| Compound | Symmetry | System | Functional | Remark | Result |
|---|---|---|---|---|---|
| ordered Ga₀.₇₅Al₀.₂₅P | P4̄3m | Zn atom occupying an Al lattice site, ordered alloy | HSE06 | - | dNN(Zn–P) at q = -1 2.36 Å; distance of the Zn atom from the lattice site, charge -1 0.00 Å |
| hydroxylated (101) face of α-cristobalite SiO₂ with 4.9 OH nm⁻² present as single silanols | - | band of the C-H stretch of CH3 bonded to N (one mode per cell) at the reacting site after the step B-O-H* + Hf(NMe2)4 → B-O-Hf(NMe2)3* + HNMe2 (earlier: BCl3 binds at O-H and loses Cl as HCl, then H2O replaces the grafted group's Cl with OH, releasing HCl (twice)), 1.6 nm² surface cell | rev-vdW-DF2 | such values missed their lab check in r2SCAN+rVV10; the product may have lower forms | harmonic normal-mode frequency 2919 1/cm |
| amorphous In-Ga-Zn-O (In:Ga:Zn = 1:2:1) | - | H atom (neighbours Ga at 1.56 Å (which has 3 O), Zn at 2.21 Å (3 O); nearest O at 2.59 and 2.72 Å) at interstitial H (charge -1; as H on metal; nearest metals Ga at 1.6 Å, Zn at 2.2 Å, Zn at 2.6 Å, Ga at 3.1 Å and Ga at 3.2 Å) | HSE06 on r²SCAN geometries | such values missed their lab check, which had only other elements; a learned potential made the glass; usually not the lowest form at this charge; includes a lasting rearrangement of the glass | quadrupolar coupling C_Q(²H) 0.073 MHz; electric field gradient asymmetry parameter 0.17 |
| baddeleyite-type HfO₂ | - | W atom occupying a Hf lattice site neighboring a Ba atom occupying a Hf lattice site, charge -1, spin 1/2, about C1 symmetry, nucleus: O with 1 W at 2.11 Å and 3 Hf at 2.20 to 2.30 Å, 2.11 Å from the atom with the most spin | r²SCAN on HSE06 geometries | the sign means little, as η is near 1 | ¹⁷O quadrupole coupling constant -1.50 MHz |
| amorphous In-Ga-Zn-O (In:Ga:Zn = 1:4:1) | - | O atom (bonded to 3 Ga; 2.80 Å from the defect) at an O vacancy holding one H (charge +1; as H on metal; the missing O was bonded to 3 Ga; nearest metals Ga at 1.8 Å, Ga at 2.0 Å, Ga at 2.5 Å, Ga at 3.4 Å and In at 3.6 Å) | r2SCAN | such values missed their lab check; a learned potential made the glass | ¹⁷O C_Q 5.13 MHz; electric field gradient asymmetry parameter 0.31 |
| a-In-Zn-O (cation ratio In:Zn = 1:5) | - | Zn atom (bonded to 4 O at 1.91 to 2.03 Å) (the 2nd highest in coupling of 3 such), sample 4, generated by quenching, no defect introduced | LAK on r²SCAN geometries | such values missed their lab check; a learned potential made the glass | ⁶⁷Zn quadrupole coupling C_Q (eQV_zz/h) -18.0 MHz |
| Ru | P63/mmc | cleavage through a sheet of Mo on Ru sites in the (0001) plane, 3.95 Mo per nm² or 1 per 4 primitive cells of the plane, neutral cell, cut between atomic planes 2.13 Å apart | r²SCAN+rVV10 on r²SCAN geometries | the same calculation in r2SCAN missed its lab check | segregation energy per Mo atom from the bulk to the relaxed fracture surface (negative for an embrittler) 0.05 eV; relative change in relaxed work of separation with respect to the pure crystal 0.5 % |
| Si–O bond cleavage in Si(OH)₃-OH by F⁻ in aqueous solution | - | no additional explicit waters, 1 M etchant, associative pathway | PBE0-D3(BJ)/SMD//B3LYP-D4 | this method missed its lab check; with so few waters the separated reactants lie too high, so the etchant seems too reactive | ΔG of the reactant complex vs. separated reactants (25 °C) -43.9 kJ/mol; G(TS1) − G(separated reactants) for Si–F formation at 25 °C -20.5 kJ/mol; free energy ΔG of the reaction intermediate referenced to infinitely separated reactants (adduct, 25 °C) -43.2 kJ/mol; Gibbs free energy of TS2 (Si–O bond cleavage with H transfer) relative to the separated reactants at 25 °C 15.1 kJ/mol; relative Gibbs energy of the post-reaction complex (25 °C, separated reactants as zero) -42.3 kJ/mol |